formula	symmetry	case	functional	remark	result
BaK4S12Y6	C2/m	P-for-S substitution	r2SCAN+rVV10, against HSE06's band edges	-	donor level below the CBM 2.41 eV; acceptor transition level of the dopant relative to the valence-band maximum 1.23 eV; deepest defect level measured from the nearest band edge 1.23 eV
Mg3BeTe4	Pmn21	-	r2SCAN meta-GGA	-	shear modulus μ 17 GPa; Young's modulus 45 GPa
Au2Nb3Pt3	P42/n	-	r2SCAN meta-GGA	-	V/N 16 Å^3/atom
CoNi3Si4	R3	-	r2SCAN meta-GGA	-	bulk modulus B 220 GPa
Sr3PbAl2Sb2O12	Pn-3m	-	HSE06 hybrid DFT	-	bandgap calculated with spin–orbit coupling (SOC) 4.08 eV
Mn2O25P6Si3	R-3	-	r2SCAN+U	-	bulk modulus B 80 GPa
Br2CsGeI4RbSn	P21	-	r2SCAN+rVV10	-	shear modulus μ 6 GPa; Young's modulus 16 GPa
C4Hg2Sc2Ta3	R-3m	(0001) slab	the study of adsorption in HSE06 (starting from r2SCAN's structures)	-	ΔE_O* (HSE06) 1.82 eV
YPd5Al2	I4/mmm	-	r2SCAN meta-GGA	-	magnetic moment per atom 0.0 μB/atom
KTlAl2As4S10	P1	(100) surface	r2SCAN meta-GGA	-	surface energy per unit area 0.3 J m⁻²
La12CoNi9Ir2Al12	Pm	-	r2SCAN+rVV10	-	bulk modulus B 85 GPa
C28GeHf35Sb10Sn3Tl	P3	-	r2SCAN meta-GGA	-	bulk modulus B 76 GPa
NdSe3Tl3	P21/m	-	r2SCAN+rVV10	4f moments left out	magnetic moment per atom 0.0 μB/atom
PdHf7O16	Cc	-	r2SCAN meta-GGA	-	magnetic moment per atom 0.0 μB/atom
AgO12Pd7	P2/m	(1 0 -1) slab	r2SCAN+U	-	surface energy per unit area 1.2 J m⁻²
Au3N4Nb8	R3m	-	r2SCAN meta-GGA	-	formation energy from the elements -0.7 eV atom⁻¹